With PET-OMat-S (machine-learned potential), we obtain for monoclinic Au3BiTe4 (space group C2/m, #12) (remark: without LO-TO splitting) a highest optical phonon frequency at Γ of 160 cm⁻¹.
Calculations on trigonal Pt2Ni3Si4 (space group P3m1, #156) with PET-OMat-S (machine-learned potential) (remark: without LO-TO splitting) yield a highest optical phonon frequency at Γ of 400 cm⁻¹.
With PBEsol, we obtain for cubic MgPdNiIn (space group F-43m, #216) (remark: without LO-TO splitting) a highest optical phonon frequency at Γ of 267 cm⁻¹.
Calculations on rhombohedral NiPd3Te6 (space group R3m, #160) with MACE-MPA-0 (machine-learned potential) (remark: without LO-TO splitting) yield a highest optical phonon frequency at Γ of 194 cm⁻¹.
With MACE-MPA-0 (machine-learned potential), we obtain for Cs3K3Sb2 (space group R-3m) (remark: without LO-TO splitting) a highest optical phonon frequency at Γ of 158 cm⁻¹.
Calculations on triclinic C4H4GaI3N2 (space group P-1, #2) (pressurized to 2 GPa) with rVV10 (remark: without LO-TO splitting) yield a highest optical phonon frequency at Γ of 3119 cm⁻¹.
Calculations on orthorhombic TaNb11 (space group Immm, #71) with MACE-MPA-0 (machine-learned potential) (remark: without LO-TO splitting) yield a highest optical phonon frequency at Γ of 206 cm⁻¹.
With MACE-MPA-0 (machine-learned potential), we obtain for hexagonal Zr3PtGa5 (space group P-62m, #189) (remark: without LO-TO splitting) a highest optical phonon frequency at Γ of 220 cm⁻¹.